crystal, space group, system, theory, remark, result
tetragonal SrSnO3, I4/mcm, -1.5% biaxial strain in the (001) plane, DFT-r2SCAN, doubtful, hole mass (harmonic mean over directions) 2.125 m_e
Ga7As5Sb2, R3m, -, PET-OMAD-S+D3(BJ) (machine-learned potential), -, volume 23.5 Å³ per atom